HfGeSi4N8 [I-4], neutral H interstitial, 28-atom cell
functional: PBEsol
maximum host-atom displacement: 0.334 Å

tetragonal bismuthyl bromide, neutral interstitial O, 24-atom cell
functional: r²SCAN+D3(BJ)
maximum host-atom displacement: 0.778 Å

niobium(II) oxide [Pm$\bar{3}$m, No. 221], neutral H interstitial, 24-atom cell
functional: r²SCAN
maximum host-atom displacement: 0.004 Å

CaNiZnP$_2$ [I$\bar{4}$m2, No. 119], neutral H interstitial, 25-atom cell
functional: PBEsol
maximum host-atom displacement: 0.404 Å

gamma-magnesium dihydride, neutral Li interstitial, 24-atom cell
functional: r²SCAN
maximum host-atom displacement: 0.254 Å

ordered Sn$_{0.2}$Si$_{0.8}$C [R3m, No. 160], neutral Cu interstitial, 30-atom cell
functional: PBE
maximum host-atom displacement: 0.135 Å

SiO2 [Pna21], neutral H interstitial, 24-atom cell
functional: PBEsol
maximum host-atom displacement: 0.035 Å

nickel [I4/mmm, No. 139], neutral H interstitial, under +1.5% of biaxial strain in the (001) plane, 27-atom cell
functional: PBE
maximum host-atom displacement: 0.039 Å

InGa3S6 [R3], neutral In interstitial, 30-atom cell
functional: PBE
maximum host-atom displacement: 0.569 Å

tungsten mononitride [P6$_3$mc, No. 186], neutral B interstitial, 36-atom cell
functional: PBE
maximum host-atom displacement: 1.181 Å

CsRbZrCl$_6$ [F$\bar{4}$3m, No. 216], neutral Li interstitial, 36-atom cell
functional: PBE
maximum host-atom displacement: 0.107 Å

chalcopyrite beryllium silicon nitride [I$\bar{4}$2d, No. 122], neutral interstitial N, 32-atom cell
functional: r²SCAN
maximum host-atom displacement: 0.832 Å